r2SCAN+U run on KSr2Ni2O6 [C2] finished: largest atomic magnetic moment = 1.97 Bohr magnetons, magnetic polarization J = 0.00 T, magnetic energy difference ΔE = E_other − EFM (lowest-energy other order) = -5 meV per magnetic atom